First-principles data

crystal & system & functional & remark & ²⁷Al nuclear quadrupole coupling constant (NQCC) [MHz] & N↑ − N↓ in the atom's Voronoi cell [electrons] \\
\hline
α-Al2O3 & aluminum-site arsenic, charge +1, spin 1/2, about C3 symmetry, nucleus: Al with 6 O at 1.82 to 1.99 Å, 2.86 Å from the atom with the most spin, mean of 3 alike & r2SCAN on HSE06 geometries & this charge is never the stable one & -2.42 & -0.001 \\